{"formula": "Ge2 Mn1 V1 Zr2", "sg": "P-4m2", "case": "Fe atom occupying a Mn lattice site, 1 of 4 replaced", "xc": "PBEsol", "remark": "doubtful", "substitution energy E_sub [eV]": 0.09}
{"formula": "Nb5Se4", "sg": "I4/m", "case": "Bi substituting for Nb (7-fold site), 1 in 15", "xc": "r2SCAN", "substitution energy E_sub [eV]": 3.79}
{"formula": "ordered Hf0.25Ti0.75O2", "sg": "Immm", "case": "neutral Hf-on-Ti antisite (site 1 of 2), calculated in a cell of 36 atoms", "xc": "r2SCAN", "average displacement of first-nearest-neighbor atoms away from the defect site [Å]": 0.085, "maximum host-atom displacement [Å]": 0.117}
{"formula": "N1 O1 Zr4", "sg": "I41md", "case": "(110) surface, slab thickness = 5.4 Å", "xc": "vdW-DF3-opt2", "electronic density of states near the Fermi level (within about 0.2 eV) [states/eV per atom]": 1.345}